DFT results

HSE06 band edges on the r2SCAN+rVV10 line-up gives a ferroelectric o-phase (Pca21) HfO2 (001) layer between two grounded W (110) contacts (8 cation planes thick, bcc W strained to fit the film, abrupt single-domain model, polarization counted from cubic fluorite, with 1 O added for each outermost cation at its top interface, polarized away from the top interface) (remark: this method missed its lab check) an electron barrier Φe at the interface with negative bound polarization charge of 2.57 eV, an n-type Schottky barrier with polarisation pointing towards the interface of 2.75 eV, a hole barrier Φh at the interface with negative bound polarization charge of 3.57 eV and a hole SBH at the interface on the head side of the polarization vector of 3.39 eV.
RPBE on r2SCAN+rVV10 geometries predicts that a shorted capacitor of wurtzite Al0.67Sc0.33N (0001) between Ti-ended TiN(111) electrodes (8 cation planes thick, ordered alloy with zigzag chains of the rarer cation, rock-salt TiN strained to fit the film, abrupt single-domain model, with Hf in place of all the outermost cations at its top interface, polarized away from the top interface) (remark: the same calculation in HSE06 missed its lab check; the electrode is strained by up to 5.6%) has an electron barrier Φe at the interface with negative bound polarization charge of 0.65 eV, an n-type Schottky barrier with polarisation pointing towards the interface of 1.66 eV, a hole barrier Φh at the interface with negative bound polarization charge of 2.43 eV and a hole SBH at the interface on the head side of the polarization vector of 1.42 eV.
HSE06 band edges on the r2SCAN+rVV10 line-up predicts that a shorted capacitor of polar (Pca21) HfO2 (001) between Pd(111) electrodes (8 cation planes thick, fcc Pd strained to fit the film, abrupt single-domain model, polarization counted from cubic fluorite) (remark: this method missed its lab check; the electrode is strained by up to 5.3%; an electrode reconstructed) has an electron barrier Φe at the interface with negative bound polarization charge of 3.10 eV, an n-type Schottky barrier with polarisation pointing towards the interface of 3.85 eV, a hole barrier Φh at the interface with negative bound polarization charge of 3.07 eV and a hole SBH at the interface on the head side of the polarization vector of 2.33 eV.
LDA on r2SCAN+rVV10 geometries gives a shorted capacitor of wurtzite Al0.67Sc0.33N (0001) between Mo(110) electrodes (8 cation planes thick, ordered alloy with zigzag chains of the rarer cation, bcc Mo strained to fit the film, abrupt single-domain model, with Ru in place of the metal of the electrode's first plane at its top interface, polarized toward the top interface) (remark: the same calculation in HSE06 missed its lab check; an electrode reconstructed) an electron barrier Φe at the interface with negative bound polarization charge of 0.79 eV, an n-type Schottky barrier with polarisation pointing towards the interface of 1.04 eV, a hole barrier Φh at the interface with negative bound polarization charge of 2.01 eV and a hole SBH at the interface on the head side of the polarization vector of 1.77 eV.
TASK on r2SCAN+rVV10 geometries predicts that a short-circuited Pt(001)/BaTiO3(001)/Pt(001) capacitor with a tetragonal P4mm film (17 cation layers with BaO termination, fcc Pt coherently strained to the film in-plane, ideal abrupt interfaces, single domain, full Ca substitution of the outermost cation plane at the top interface, polarization directed toward the bottom interface) (remark: the same calculation in HSE06 missed its lab check) has an electron barrier Φe at the interface with negative bound polarization charge of 1.12 eV, an n-type Schottky barrier with polarisation pointing towards the interface of 1.36 eV, a hole barrier Φh at the interface with negative bound polarization charge of 1.51 eV and a hole SBH at the interface on the head side of the polarization vector of 1.27 eV.
LDA on r2SCAN+rVV10 geometries predicts that a Pca2_1 Hf0.5Zr0.5O2(001) ferroelectric capacitor with RuAl(110) top and bottom electrodes in short circuit (thickness 8 cation planes, ordered alloy, CsCl-structured RuAl at the film's in-plane lattice, abrupt single-domain model, polarization from the cubic fluorite reference, 1/2 O per outermost cation added at the top interface, P pointing down, away from the top interface) (remark: the same calculation in HSE06 missed its lab check) has an electron barrier Φe at the interface with negative bound polarization charge of 1.34 eV, an n-type Schottky barrier with polarisation pointing towards the interface of 1.39 eV, a hole barrier Φh at the interface with negative bound polarization charge of 2.65 eV and a hole SBH at the interface on the head side of the polarization vector of 2.61 eV.
TASK on r2SCAN+rVV10 geometries gives a shorted capacitor of tetragonal (P4mm) BaTiO3 (001) on SrO-ended SrRuO3(001) and under SrO-ended SrMoO3(001) (17 cation planes thick, ending in TiO2, cubic perovskite SrRuO3 and cubic perovskite SrMoO3 strained to fit the film, abrupt single-domain model, polarized away from the top interface) (remark: the same calculation in HSE06 missed its lab check; sensitive to the k-mesh; sensitive to spin; a band edge is near the Fermi level in r2SCAN+rVV10, so carriers may spill into the film) an electron barrier Φe at the interface with negative bound polarization charge of 0.50 eV, an n-type Schottky barrier with polarisation pointing towards the interface of 0.25 eV, a hole barrier Φh at the interface with negative bound polarization charge of 2.12 eV and a hole SBH at the interface on the head side of the polarization vector of 2.37 eV.
PBEsol on r2SCAN+rVV10 geometries gives a ferroelectric o-phase (Pca21) Hf0.5Zr0.5O2 (111) layer between two grounded Ru (0001) contacts (thickness 6 cation planes, ordered alloy, hcp Ru electrodes strained onto the film, abrupt single-domain, P with respect to cubic fluorite, top interface with its first electrode layer replaced by Pt, P directed toward the top) (remark: the same calculation in HSE06 missed its lab check) an electron barrier Φe at the interface with negative bound polarization charge of 1.57 eV, an n-type Schottky barrier with polarisation pointing towards the interface of 1.83 eV, a hole barrier Φh at the interface with negative bound polarization charge of 2.46 eV and a hole SBH at the interface on the head side of the polarization vector of 2.20 eV.